Simulation summary

Task: estimate the RPBE//rev-vdW-DF2 result for the reaction Co(CO)(NO)* → Co(NO)* + CO* on Co/Si-terminated CoSi(100) precovered with 15.4 Si per nm² (1.17 nm² cell) (remark: the clean surface was searched harder than the layer).
Answer: transition-state destabilisation relative to the clean surface, both energies referenced to the gas (positive = less stable) 0.88 eV

Q: What does optB88-vdW//rev-vdW-DF2 give for the reaction MoCl4* + B* → MoCl3* + BCl* on Mo(110) precovered with 23.2 B per nm² (1.12 nm² cell) (remark: the same calculation in rev-vdW-DF2 missed its lab check on clean surfaces' barriers; the barrier may be too high, as the path starts above the reactants' lowest state)?
A: The transition-state destabilisation relative to the clean surface, both energies referenced to the gas (positive = less stable) is 1.16 eV.

Q: What does r²SCAN+rVV10//rev-vdW-DF2 give for the reaction NH3* → NH2* + H* on Ru(0001) precovered with 1.3 chd per nm² (1.59 nm² cell, chd: 1,3-cyclohexadiene) (remark: the same calculation in rev-vdW-DF2 missed its lab check on clean surfaces' barriers; the search may have missed a lower arrangement of the layer; the clean surface's cell may differ in width)?
A: The transition-state destabilisation relative to the clean surface, both energies referenced to the gas (positive = less stable) is 0.18 eV.

Q: What does optB88-vdW//rev-vdW-DF2 give for the reaction Cu(acac)2* → Cu(acac)* + acac* on Al-terminated θ-CuAl2(001) precovered with 3.8 CH3 per nm² (1.83 nm² cell, acac: acetylacetonate) (remark: the same calculation in rev-vdW-DF2 missed its lab check on clean surfaces' barriers; the barrier may be far too high, as the path may not begin at the reactant's lowest pose; the surface itself rearranges; the layer rearranges into a higher form than its reference, and a lower one may exist; the search may have missed a lower arrangement of the layer; an earlier saddle may be higher; the clean surface's value is doubtful; it binds differently on the clean surface)?
A: The transition-state destabilisation relative to the clean surface, both energies referenced to the gas (positive = less stable) is 0.13 eV.

Task: estimate the RPBE//rev-vdW-DF2 result for the reaction Ir(MeCp)(cod)* → Ir(cyclo[C(CH2)CHCHCHCH])(cod)* + H* on Ir(111) precovered with 0.6 (MeCp) per nm² (1.61 nm² cell, cod: 1,5-cyclooctadiene) (remark: it binds differently on the clean surface).
Answer: transition-state destabilisation relative to the clean surface, both energies referenced to the gas (positive = less stable) 0.29 eV

Q: What does optB88-vdW//rev-vdW-DF2 give for the reaction Rh(C2H4)2(Cp)* → Rh(cyclo[CCHCHCHCH])(C2H4)2* + H* on Rh(111) precovered with 10.2 O per nm² (periodic surface cell of 1.57 square nanometres) (remark: the same calculation in rev-vdW-DF2 missed its lab check on clean surfaces' barriers; it binds differently on the clean surface)?
A: The transition-state destabilisation relative to the clean surface, both energies referenced to the gas (positive = less stable) is 0.07 eV.

Q: What does r²SCAN+rVV10//rev-vdW-DF2 give for the reaction Al(CH3)3* → Al(CH3)2* + CH3* on Al/Ni-terminated NiAl(110) precovered with 7.5 CH3 per nm² (periodic surface cell of 0.94 square nanometres) (remark: the same calculation in rev-vdW-DF2 missed its lab check on clean surfaces' barriers; the barrier may be too high, as the path starts above the reactants' lowest state; the saddle has no imaginary mode on a rigid slab; it binds differently on the clean surface)?
A: The transition-state destabilisation relative to the clean surface, both energies referenced to the gas (positive = less stable) is 1.42 eV.

Q: What does RPBE//rev-vdW-DF2 give for H loss from SiH₃N(CH₃)₂* to give SiH₂N(CH₃)₂* and H* on the Si-terminated (112) facet of tetragonal-phase MoSi₂ already carrying 12.1 O adatoms per nm² (periodic surface cell of 1.24 square nanometres) (remark: the layer has a lower arrangement that the search missed; the surface itself rearranges; may include a further rebuilding of the surface; it binds differently on the clean surface)?
A: The transition-state destabilisation relative to the clean surface, both energies referenced to the gas (positive = less stable) is 0.67 eV.

Task: estimate the rev-vdW-DF2 result for SiH₃Cl* decomposition to SiH₂Cl* + H* over Ni/Si-terminated NiSi(111) with 2.6 atoms/nm² of predeposited silicon (periodic surface cell of 1.16 square nanometres) (remark: this method missed its lab check on clean surfaces' barriers; the clean surface's value is doubtful; it binds differently on the clean surface).
Answer: transition-state destabilisation relative to the clean surface, both energies referenced to the gas (positive = less stable) 0.13 eV

Q: What does rev-vdW-DF2 give for the reaction CoCl* + H* → Co* + HCl* on Si-terminated CoSi2(111) precovered with 8.1 Cl per nm² (periodic surface cell of 1.12 square nanometres) (remark: this method missed its lab check on clean surfaces' barriers; the layer rearranges into a higher form than its reference, and a lower one may exist; only an estimate, as no saddle converged)?
A: The transition-state destabilisation relative to the clean surface, both energies referenced to the gas (positive = less stable) is 2.42 eV.